Computed values

Formula  Space group  Case  Theory  Remark  Result
OH-terminated α-cristobalite SiO2(101) bearing 4.9 single Si–OH groups per square nanometer  -  C atom (bonded to 3 H and C) of intact adsorbed AlH3(NEtMe2), coverage 0.61 per nm²  PBEsol ΔSCF on r2SCAN+rVV10 geometries  not checked against measurements  core-level C 1s binding-energy shift (relative to C bonded to 3 H and C in gaseous AlH3(NEtMe2)) -0.65 eV
β-Si3N4(0001) slab terminated by 6.0 NH2 and 6.0 NH per square nanometer of surface  -  C atom (in C5H15N2Si; bonded to 3 H and N; one of 4 alike) of the adsorbed product of the step N-H* + SiMe2(NMe2)2 → N-SiMe(NMe2)2* + CH4, coverage 0.67 per nm²  r2SCAN ΔSCF on r2SCAN+rVV10 geometries  not checked against measurements; the product may have lower forms  C 1s core-electron binding energy shift (ΔCEBE) from C with 3 H and one N as bonded neighbors in an isolated Me2Si(NMe2)2 molecule -1.17 eV; initial-state C 1s binding-energy shift vs. C bound to 3 H and N in gas-phase bis(dimethylamino)dimethylsilane -0.19 eV; C 1s final-state shift referenced to C bonded to 3 H and N in the free Me2Si(NMe2)2 molecule -0.98 eV
amorphous HfO2 with 6.7 OH per nm²  -  C atom (bonded to 3 H and Al, and to Hf of the surface) of intact adsorbed AlMe3, coverage 0.84 per nm²  r2SCAN ΔSCF on r2SCAN+rVV10 geometries  not checked against measurements; one small patch, and a learned potential made the glass; a bond of the surface opens  C 1s core-electron binding energy shift (ΔCEBE) relative to C attached to 3 H and Al in an isolated Al(CH3)3 molecule -1.10 eV; initial-state component of the C 1s chemical shift with respect to C with one Al and 3 H neighbours in trimethylaluminium vapour 0.15 eV; final-state (screening) part of the C 1s shift (relative to C bonded to 3 H and Al in gaseous AlMe3) -1.25 eV
amorphous Al2O3 surface at a coverage of 7.2 OH per nm²  -  C atom (in C2F3O2; bonded to 3 F and C) of reacted CF3COOH (split into C2F3O2 (on Al) and H (on O)), coverage 0.90 per nm²  PBEsol ΔSCF on r2SCAN+rVV10 geometries  not checked against measurements; one small patch, and a learned potential made the glass; the surface is metastable, as it has a lower form; other products may be lower  ΔE_B(C 1s) relative to C coordinated by 3 F and one C in CF3COOH gas -1.42 eV
Ir(111), with a quarter layer of O in fcc hollows (2×2)  -  C atom (in C2H3O; bonded to O and C, and to O of the surface) of reacted acetic acid (split into C2H3O (on Ir and O) and OH (on Ir)), coverage 0.98 per nm²  RPBE ΔSCF on r2SCAN+rVV10 geometries  not checked against measurements; other products may be lower  C 1s CLS (reference: C bonded to 2 O and C in AcOH gas, adsorbate-free surface WF added) -2.61 eV
Cu(111) (clean surface)  -  C atom (in C5H5; bonded to H and 2 C, and to Cu of the surface; one of 4 alike) of reacted MgCp2 (split into C5H5Mg (on Cu) and C5H5 (on Cu)), coverage 1.14 per nm²  PBEsol ΔSCF on r2SCAN+rVV10 geometries  not checked against measurements; other products may be lower  core-level C 1s binding-energy shift (relative to C bonded to H, 2 C and Mg in gaseous MgCp2, after adding the adsorbate-free surface's work function) -1.01 eV
bare Ru(0001)  -  C atom (bonded to 3 C, and to Ru of the surface) of intact adsorbed benzaldehyde, coverage 0.99 per nm²  r2SCAN ΔSCF on r2SCAN+rVV10 geometries  not checked against measurements  core-level C 1s binding-energy shift (relative to C bonded to 3 C in gaseous benzaldehyde, after adding the adsorbate-free surface's work function) -0.99 eV; initial-state part of the C 1s shift (relative to C bonded to 3 C in gaseous benzaldehyde, after adding the adsorbate-free surface's work function) 1.94 eV; final-state (screening) part of the C 1s shift (relative to C bonded to 3 C in gaseous benzaldehyde, after adding the adsorbate-free surface's work function) -2.93 eV
4H-silicon carbide  #186  O_i–P_Si, 4H polytype, charge +1, on the Si site with 4 C at 1.88 to 1.89 Å and the C site with 4 Si at 1.88 to 1.90 Å, atom: C with 1 O at 1.40 Å, 1 P at 1.78 Å and 2 Si at 1.87 to 1.91 Å, 1.4 Å from the defect  r2SCAN ΔSCF  such values missed their lab check  C 1s binding energy shift with respect to the corresponding site in the pristine bulk 2.20 eV; C 1s XPS chemical shift vs. the mean of all carbon sites in the defect-free crystal 2.17 eV; initial-state component of the carbon 1s XPS chemical shift, referenced to the same crystallographic site in the defect-free host 2.02 eV; ΔE_B(C 1s) due to final-state effects (vs. the same site in the pristine host) 0.18 eV
bare Mo(110)  -  C atom (in C8H10O2Ru; bonded to 2 H, C and Ru; one of 2 alike) of reacted tricarbonyl(2,3-dimethylbutadiene)ruthenium (split into C8H10O2Ru (on Mo) and CO (on Mo)), coverage 0.89 per nm²  PBEsol ΔSCF on r2SCAN+rVV10 geometries  not checked against measurements; other products may be lower  core-level C 1s binding-energy shift (relative to C bonded to 2 H, C and Ru in gaseous Ru(dmbd)(CO)3, after adding the adsorbate-free surface's work function) -1.43 eV
diamond-cubic germanium  #227  C_Ge–As_Ge, at the measured lattice, charge -1, atom: C with 3 Ge at 1.95 to 1.96 Å, part of the defect  HSE06 ΔSCF on r2SCAN geometries  such values missed their lab check; one k-point can split like atoms by about 0.3 eV; less sure, as charge may have moved towards the hole  C 1s BE shift referenced to the carbon-on-germanium defect with charge 0 -1.98 eV
pristine NiAl(110)  -  C atom (in CF2; bonded to 2 F, and to Ni of the surface) of reacted CF3 (split into CF2 (on Ni) and F (on Al)), coverage 1.08 per nm²  r2SCAN ΔSCF on r2SCAN+rVV10 geometries  not checked against measurements; other products may be lower  shift in C 1s core ionisation energy (binding energy plus adsorbate-free surface work function) relative to carbon attached to 4 H in CH4 gas 1.24 eV; initial-state C 1s CLS vs C bonded to 4 H in CH4(g), after adding Φ of the adsorbate-free surface 6.86 eV; relaxation contribution to the C 1s chemical shift relative to C bonded to 4 H in the free CH4 molecule, after addition of the adsorbate-free substrate's work function -5.62 eV
pristine AlN(10-10)  -  C atom (in C3H7O; bonded to 3 H and C; C-C 1.52 Å) of reacted iPrOH (split into C3H7O (on Al) and H (on N)), coverage 1.08 per nm²  r2SCAN ΔSCF on r2SCAN+rVV10 geometries  not checked against measurements; other products may be lower  core-level C 1s binding-energy shift (relative to C bonded to 3 H and C in gaseous iPrOH) -1.23 eV; initial-state part of the C 1s shift (relative to C bonded to 3 H and C in gaseous iPrOH) -0.15 eV; final-state (screening) part of the C 1s shift (relative to C bonded to 3 H and C in gaseous iPrOH) -1.08 eV